First-principles data

Compound; Symmetry; System; Method; Remark; Result
Ti3C2As; P63/mmc, #194; (10-10) plane strained biaxially by -3%, remaining dimensions unchanged; r2SCAN+D3(BJ); -; "electronic DOS in a window of about ±0.4 eV centered on the Fermi energy 0.374 states/eV per atom; strain energy per atom 34.42 meV per atom; average in-plane stress (tensile positive) -16.68 GPa"
Pt-Ni-Ag-Co compound Pt2NiAgCo8; P2/m, #10; uniaxial [010] strain of +2%, laterally clamped; HISS; -; "electronic DOS in a window of about ±0.4 eV centered on the Fermi energy 0.247 states/eV per atom; electron spin polarization in an energy window around EF -30.25 %; highest spin moment of any atom 2.430 μB"
W4Ge3Si5; Cm, #8; under biaxial strain of +3.6% in the (010) plane; AM05; -; "electronic DOS in a window of about ±0.4 eV centered on the Fermi energy 0.228 states/eV per atom; strain energy per atom 56.16 meV per atom; average in-plane stress (tensile positive) 16.15 GPa"
Ta2Sn3S6Se4; P3m1, #156; at a pressure of 1 GPa; r2SCAN+rVV10; -; electronic DOS in a window of about ±0.4 eV centered on the Fermi energy 0.260 states/eV per atom
Nb-Fe-Co compound NbFe2Co8; C2/m, #12; [010], [100] shear strain component = +1.8%; HSE06 hybrid DFT; -; "electronic DOS in a window of about ±0.4 eV centered on the Fermi energy 0.380 states/eV per atom; electron spin polarization in an energy window around EF -35.42 %; highest spin moment of any atom 3.200 μB"
titanium ruthenium silicide TiRuSi; Pnma, #62; -1% [010] uniaxial strain; HSE06 hybrid DFT; doubtful: the average over energy may be far from the value at the Fermi level itself, and can even change the other way; electronic DOS in a window of about ±0.4 eV centered on the Fermi energy 0.181 states/eV per atom
Ca3W2O7; I4/mmm; -; DFT (PBEsol); -; electronic DOS in a window of about ±0.4 eV centered on the Fermi energy 0.345 states/eV per atom
nickel zinc oxide NiZn2O4; Imma, #74; under biaxial strain of -0.75% in the (010) plane; DFT (PBEsol); doubtful: the average over energy may be far from the value at the Fermi level itself, and can even change the other way; electronic DOS in a window of about ±0.4 eV centered on the Fermi energy 0.378 states/eV per atom
orthorhombic MnAl6; -; [001], [100] shear strain component = +2.4%; r2SCAN-L; -; electronic DOS in a window of about ±0.4 eV centered on the Fermi energy 0.339 states/eV per atom
Ti-Nb-Pd compound TiNb3Pd12; P-3m1, #164; with the lattice vectors of Zr3TiPd12; r2SCAN meta-GGA; -; electronic DOS in a window of about ±0.4 eV centered on the Fermi energy 0.894 states/eV per atom
vanadium molybdenum aluminum germanide VMoAlGe3; Cm, #8; with the lattice vectors of VMoSiGe3; r2SCAN meta-GGA; -; electronic DOS in a window of about ±0.4 eV centered on the Fermi energy 0.460 states/eV per atom
FrCrF6; R-3m; spins ferromagnetic; vdW-DF2; doubtful: the average over energy may be far from the value at the Fermi level itself, and can even change the other way; electronic DOS in a window of about ±0.4 eV centered on the Fermi energy 0.521 states/eV per atom
Co-Cu-Ni-Al compound Co2Cu3NiAl6; Pm, #6; uniaxial [001] strain of +4.5%, laterally clamped; WC; -; electronic DOS in a window of about ±0.4 eV centered on the Fermi energy 0.399 states/eV per atom
Au4MnNiGe2S8; Amm2; -; r2SCAN meta-GGA; -; "electronic DOS in a window of about ±0.4 eV centered on the Fermi energy 0.322 states/eV per atom; electron spin polarization in an energy window around EF 10.97 %; highest spin moment of any atom 4.144 μB"
Nb-Co-Al compound Nb2CoAl4; Cm, #8; ↑↓↑↓ spin stacking of (010) planes; HSE06 hybrid DFT; -; "electronic DOS in a window of about ±0.4 eV centered on the Fermi energy 0.240 states/eV per atom; highest spin moment of any atom 1.826 μB"
La2AsSe; P4/mmm, #123; -; DFT (PBEsol); -; "electronic DOS in a window of about ±0.4 eV centered on the Fermi energy 0.409 states/eV per atom; configurational energy (Pmmn ordering taken as zero) 0.228 meV per atom"